Crystal & Symmetry & System & Theory & Remark & Result \\
\hline
SiH3 adsorbed on bare Mo(110) & - & coverage 0.89 per nm², intact & RPBE & the same calculation in r2SCAN+rVV10 missed its lab check; at best metastable, as a reacted form is lower in r2SCAN+rVV10 & adsorption energy (negative if bound) -3.23 eV \\
hydroxylated m-HfO$_2$($\bar{1}$11) with 2.3 terminal and 2.3 bridging OH groups per nm² & - & reaction O-H* + HfI4 → O-HfI3* + HI (first ligand exchange), in-plane supercell area 1.31 nm² & HSE06-D3(BJ)//r2SCAN+rVV10 & not checked against measurements; other bonds change too & reactant adsorption energy (negative if bound) -3.57 eV \\
bare W(110) vs. amorphous Si$_3$N$_4$, NH$_2$ and NH densities 4.3 and 4.3 nm⁻² & - & initial uptake of (tert-butylimido)tris(dimethylamido)tantalum after the inhibitor (dimethylamino)trimethylsilane (100 Pa; a layer with a one-molecule gap in each cell wherever it stays), p$_{precursor}$ = 10 Pa & transition-state theory on rev-vdW-DF2//r2SCAN+rVV10 (no better than guessing on published processes) & this method missed its lab check on sticking probabilities; first steps on ideal surfaces, not a film's selectivity; one patch of a glass that a learned potential made; the limits are for a further step that takes 1 s or no time; the slab has a lower form; this approach missed its lab check on selectivity; uptake on W(110) is rough & lower estimate of log10 of the relative uptake rate, W(110) vs. Si$_3$N$_4$, at T = 150 °C 0.1; lower estimate of log10 of the relative uptake rate, W(110) vs. Si$_3$N$_4$, at T = 250 °C -2.8; lower estimate of log10 of the relative uptake rate, W(110) vs. Si$_3$N$_4$, at T = 350 °C -4.7; log10(uptake rate on W(110) / uptake rate on Si$_3$N$_4$) at 150 °C, upper limit 3.4; log10(uptake rate on W(110) / uptake rate on Si$_3$N$_4$) at 250 °C, upper limit 3.8; log10(uptake rate on W(110) / uptake rate on Si$_3$N$_4$) at 350 °C, upper limit 2.9 \\
the gas-phase oxidative addition Ru(C6H6) + HI → RuH(C6H6)I & - & - & CCSD(T)//ωB97X-D3(BJ) (ωB97X-V for some structures) & the same calculation in ωB97M-V missed its lab check on transition metals' reaction enthalpies & enthalpy of reaction at 298 K -280.2 kJ mol⁻¹ \\
amorphous InGaZnO$_4$ surface at a coverage of 6.9 OH per nm² & - & C atom (bonded to 3 H and Si; one of 2 alike) of intact adsorbed SiMe2(NMe2)2, surface coverage 0.86 nm⁻² & r2SCAN ΔSCF on r2SCAN+rVV10 geometries & not checked against measurements; one small patch, and a learned potential made the glass; the surface is metastable, as it has a lower form; a bond of the surface opens & ΔBE(C 1s) relative to C bonded to 3 H and 1 Si in Me2Si(NMe2)2(g) -0.48 eV; C 1s core-level shift in the initial-state approximation, referenced to C bonded to 3 H and Si in gaseous Me2Si(NMe2)2 0.39 eV; ΔE$_{final}$(C 1s) (screening part of the BE shift, vs C bonded to 3 H and Si in gas-phase SiMe2(NMe2)2) -0.87 eV \\
a-TiO$_2$ with a surface OH coverage of 4.1 per nm² & - & reaction O-H* + HfCpCl3 → O-HfCl3* + CpH (HfCpCl3 = trichloro(cyclopentadienyl)hafnium), in-plane cell area 1.46 nm² & HSE06-D3(BJ)//r2SCAN+rVV10 & not checked against measurements; one patch of a glass that a learned potential made & reaction energy before product desorption, relative to the separated reactants -1.30 eV; overall reaction energy, separated reactants to separated products -0.68 eV; reaction energy for desorption of the gaseous product 0.62 eV \\
quartz (silicon dioxide) & P3$_2$21 & complex formed by carbon substituting for silicon and germanium substituting for silicon, charge +1, C1 symmetry, local vibrational mode: the highest of 2 & r2SCAN meta-GGA & its lab check passed, but had no case like this & vibrational frequency in the harmonic approximation 1522 cm⁻¹; harmonic frequency with ¹³C substituted for ¹²C at the defect C atom 1482 cm⁻¹; harmonic wavenumber after ¹⁶O → ¹⁸O isotopic substitution of one oxygen atom 1.28 Å from the defect's carbon 1506 cm⁻¹ \\
Si–N bond cleavage by aqueous H$_2$F$_3$⁻ in the silicon nitride cluster model Si(NHSiH$_3$)$_2$(OH)-NHSiH$_3$ & - & explicit solvation by 3 further H2O, 1 mol dm⁻³ etchant, by an associative mechanism & ωB97M-V/C-PCM//B3LYP-D4 & this method missed its lab check; ωB97M-V's Si-N barriers are far below those from measured etch rates & activation free energy at 25 °C (largest rise from the reactants or any earlier minimum) 58.1 kJ mol⁻¹; base-10 logarithm of the per-bond Eyring rate in s⁻¹ at 25 °C and an etchant concentration of 1 mol L⁻¹ 2.6 \\
antiparallel (AP) bilayer PtS$_2$ at 50% of the sliding displacement from AbC/AcB to AbC/BaC & - & sites labeled bottom to top, uppercase for anions, carriers induced equally by top and bottom gates, Fermi-Dirac occupations at 300 K, frozen geometry & r2SCAN+rVV10 & not checked against measurements & electronic free energy relative to AbC AcB stacking with 3×10¹³ holes per cm² 23.68 meV per unit cell; electronic free energy relative to AbC AcB stacking with 1×10¹³ holes per cm² 22.90 meV per unit cell; electronic free energy relative to AbC AcB stacking with 0.3×10¹³ holes per cm² 22.55 meV per unit cell; electronic free energy relative to AbC AcB stacking with no carriers 22.40 meV per unit cell; electronic free energy relative to AbC AcB stacking with 0.3×10¹³ electrons per cm² 22.35 meV per unit cell; electronic free energy relative to AbC AcB stacking with 1×10¹³ electrons per cm² 22.23 meV per unit cell \\
H-Si(100) surface (2×1, 1 H on each dimer atom) & - & etch step (*O)(*Si)(*SiH)SiH + H(g) → (*Si)(*SiH)SiH2 + *O• (H• breaking the Si-O back bond, from the Si side; O inserted in one of its back bonds), A$_{cell}$ = 1.18 nm² & HSE06-D3(BJ)//r2SCAN+rVV10 & its k-points omit Γ, so the gap may be too wide & theoretical E$_{gap}$ (thin slab, incl. surface states, before reaction) 2.29 eV; highest occupied level of the slab relative to the vacuum level before reaction -5.60 eV; lowest unoccupied level of the slab relative to the vacuum level before reaction -3.31 eV \\
Ruddlesden-Popper Sr$_3$Ti$_2$O$_7$ with 2 Sr replaced by K and 2 Ti replaced by Ta per 2 formula units & - & lowest arrangement found, stress-free, space group C2, the ideal Ruddlesden-Popper cell's axes a ≤ b & DFT-LDA & not checked against measurements; includes local shifts around the defects & average polar displacement of Ti along a 0.000 Å; average polar shift of Ti in the b direction 0.000 Å; mean Ti polar displacement along the c axis 0.111 Å; polarization P from ionic displacements and formal charges 11.6 μC/cm² \\
amorphous Al$_2$O$_3$ (7.2 OH/nm²) after the reaction Ru(dmbd)(CO)$_3$ → Ru(dmbd)(CO)$_2$* + CO & - & reaction Ru(dmbd)(CO)2* + H2 → RuH(CO)2(dmbd·H)*, 1.11 nm² supercell, gas pressure 10 Pa & transition-state theory on rev-vdW-DF2//r2SCAN+rVV10 & not checked against measurements; a higher saddle may lie on the way; an unconfirmed saddle; from a constrained structure, not a true saddle; one patch of a glass that a learned potential made; the product can fall back, so it assumes a further step that takes 1 s; the slab has a lower form & common logarithm of the net per-site reaction rate in s⁻¹ at 150 °C, competition from other reactions ignored -11.2; common logarithm of the net per-site reaction rate in s⁻¹ at 250 °C, competition from other reactions ignored -10.9; common logarithm of the net per-site reaction rate in s⁻¹ at 350 °C, competition from other reactions ignored -10.8; common logarithm of the net per-site reaction rate in s⁻¹ at 450 °C, competition from other reactions ignored -10.6 \\
a-In–Ga–Zn–O with cation ratio In:Ga:Zn = 1:3:6 & - & O atom (bonded to 1 In, 1 Ga and 1 Zn; 2.72 Å from the defect) at interstitial H (charge -1; as H on metal; nearest metals Ga at 1.7 Å, Zn at 1.8 Å, Ga at 2.2 Å, Ga at 2.6 Å and In at 3.5 Å) & HSE06 on r2SCAN geometries & such values missed their lab check; a learned potential made the glass; usually not the lowest form at this charge; the sign means little, as η is near 1 & ¹⁷O quadrupolar coupling constant C_Q 4.78 MHz \\
NO/Ru(0001), clean surface & - & adsorbed as the whole molecule, 0.99 per square nanometre & r2SCAN+rVV10 & this method missed its lab check & adsorption energy (negative if bound) -2.87 eV \\
O-covered TiN(111) (1 ML O in the sites the next N layer would occupy), 1/3 of the O carrying H & - & reaction O-H* + HfCp(NMe2)3 → O-Hf(C5H5)(NMe2)2* + HNMe2 (with further changes of bonds; HfCp(NMe2)3 = (cyclopentadienyl)tris(dimethylamido)hafnium), 0.93 nm² supercell, gas pressure 10 Pa & transition-state theory on optB88-vdW//r2SCAN+rVV10 & r2SCAN+rVV10 missed its lab check on sticking probabilities; an upper limit; crowded by its periodic images; no saddle was found; other bonds change too & common logarithm of the net per-site reaction rate in s⁻¹ at 150 °C, competition from other reactions ignored 4.1; common logarithm of the net per-site reaction rate in s⁻¹ at 250 °C, competition from other reactions ignored 4.1; common logarithm of the net per-site reaction rate in s⁻¹ at 350 °C, competition from other reactions ignored 4.0; common logarithm of the net per-site reaction rate in s⁻¹ at 450 °C, competition from other reactions ignored 4.0 \\
oxygen vacancy in a stack of a-HfO$_2$ between two TiN(001) electrodes & - & interface #1, 4.3 Å from the electrode's outermost atomic layer, in amorphous HfO$_2$, CN = 2 (Hf), 8.6×10¹³/cm² & LAK & one site in one model; only metastable here; only its sign was checked against measurements & electron barrier shift (positive for an increase in effective work function) 0.03 eV \\